We ran DFT-r2SCAN on Rb₃MoO₃F₃ (R3) and found that its E_hull is 0.0 meV per atom, its cohesive energy of the solid is 4.56 eV/atom and its mass density is 4.00 g/cc.
We ran DFT-r2SCAN on LaPoF (P6₃/mmc) and found that its average Bader charge of La is 1.94 e, its average Bader charge of Po is -1.09 e and its average Bader charge of F is -0.85 e.
We ran DFT-r2SCAN on SrAg₂GaSn (I4mm) and found that its number of 4d electrons per silver atom in filled states is 9.8, its occupied Ag 4d band center relative to the Fermi level is -5.04 eV, its number of 4s electrons per gallium atom in filled states is 1.4, its occupied Ga 4s band center relative to the Fermi level is -6.31 eV, its number of 4p electrons per gallium atom in filled states is 2.7 and its occupied Ga 4p band center relative to the Fermi level is -2.38 eV.
We ran r2SCAN+U shifted to the HSE06 gap on FePuF₅ (C2/c) and found that its n (E ∥ b, λ = 589 nm) is 1.51, its refractive index at 589 nm at 4° to the c axis is 1.52 and its n (λ = 589 nm, E nearly ⊥ bc) is 1.54.
We ran DFT-r2SCAN on Mg5Au2Ga (Pbam) and found that its electronic density of states at the Fermi level N(EF) is 0.24 per eV per atom.
We ran DFT-r2SCAN on Tm₅Pd₂In₄ (Pbam) and found that its electric field gradient (EFG) Vzz at palladium nuclei is 10.8 ×10²¹ V/m², its asymmetry parameter η of the Pd EFG tensor is 0.42, its Pd quadrupolar coupling constant CQ (absolute value) is 173 MHz and its highest ν_NQR(Pd) is 50.1 MHz.
When CaAu₈Zn₄ (I4/mmm) is calculated with DFT-r2SCAN, the stiffness coefficient c11 is 175 GPa, the stiffness coefficient c12 is 101 GPa, the stiffness coefficient c13 is 84.8 GPa, the stiffness coefficient c33 is 142 GPa, the stiffness coefficient c44 is 13.0 GPa and the stiffness coefficient c66 is 27.3 GPa.
We ran DFT-HSE06 on Co₄PdS₈ (C2/m) and found that its theoretical band gap is 0.00 eV.
We ran DFT-r2SCAN on Sr₂AgSn₆ (Amm2) and found that its electronic density of states at the Fermi level N(EF) is 0.37 per eV per atom.
We ran DFT-r2SCAN on Ca2Sn3 (Cmce) and found that its lightness in the CIE L*a*b* color space is 78, its CIELAB red-green coordinate a* is 2, its colour coordinate b* is -4 and its C* value in CIELAB color space is 5.
When AgReCl4 (P-1) is calculated with r2SCAN+rVV10, the average volume of silver atoms by Bader partitioning is 19.6 Å³, the average volume of rhenium atoms by Bader partitioning is 16.1 Å³ and the average volume of chlorine atoms by Bader partitioning is 26.4 Å³.
When BaZnNiF₇ (P2₁/c) is calculated with r2SCAN+U, the Ni atomic magnetic moment μ(Ni) is 0.94 Bohr magnetons.